{"formula": "AuAgCl6", "sg": "R-3", "xc": "DFT-r2SCAN", "volume [Å³ per atom]": 24.3}
{"formula": "Lu2C3N6", "sg": "R-3c", "case": "at the lattice parameters of Sc2C3N6", "xc": "DFT-HSE06", "mean distance to the nearest neighbour [Å]": 1.392, "mean distance from the Lu site to its 6 nearest neighbours [Å]": 2.238}